Simulation summary

## CdxMg1−xSiAs2 (x = 0.357) (space group No. 122), substitutionally disordered alloy
hybrid DFT (HSE06) results
calculated gap bowing: 0.05 eV